Task: estimate the HSE06 result for K2ThSnS4 [P2/m] (on the lattice of Rb2ThSnS4).
Answer: theoretical bandgap energy 2.16 eV

Task: estimate the PET-OMat-S (machine-learned potential) result for MgPd3Au2 [P-3m1] (on the lattice of MgPd3Cu2) (remark: without LO-TO splitting).
Answer: ω_max(Γ) 306 1/cm